DFT results

Calculations on the product complex of the gas-phase ligand exchange MoO2(acac)2 + SiH2I2 → MoO2(acac)I + SiH2IOC(CH3)(CHC(CH3)(O)) (singlet; acac: acetylacetonate) with ωB97X-D3(BJ) yield a Mo-O distance (bond that the reaction breaks) of 4.33 Å, a Mo-O Mayer bond order (bond that the reaction breaks) of 0.00, a Si-I distance (bond that the reaction breaks) of 6.58 Å, a Si-I Mayer bond order (bond that the reaction breaks) of 0.00, a Mo-I distance (bond that the reaction forms) of 2.66 Å and a Mo-I Mayer bond order (bond that the reaction forms) of 1.07.